We ran rev-vdW-DF2 on the band of the antisymmetric Si-H stretch of SiH3 bonded to Ge (2 modes per cell) at the reacting site after the step SiH3CH3(g) → SiH3* + CH3* (at neighbouring atoms of two dimers in one row (bare Ge and bare Ge)) on otherwise H-covered Si(001)-2×1 (2.4 nm² cell) (remark: the product may have lower forms) and found that its bond length averaged over the stretching bonds is 1.496 Å.
We ran PBEsol on the band of the antisymmetric C-H stretch of CH3 bonded to N (the highest in wavenumber of 3 such; one mode per cell) at the reacting site after the step O-H* + Mo(NtBu)2(NMe2)2 → O-Mo(NtBu)2(NMe2)* + HNMe2 on SiO2(101) (α-cristobalite, 4.9 single silanols/nm²) (in-plane cell area of 1.6 nm²) (remark: the product may have lower forms) and found that its bond length averaged over the stretching bonds is 1.100 Å.